gas-phase reaction ScCl2(NMe2) → ScCl2 + NMe2
functional: PBE0-D3(BJ)
Sc-N distance to the leaving ligand in the reactant: 1.937 Å
total Wiberg-Mayer bond order to the leaving ligand: 1.06
relaxed force constant of the bond that breaks: 315 N/m
Bader charge on the leaving ligand in the reactant: -0.53 e
electronic dissociation energy to unrelaxed fragments: 377 kJ/mol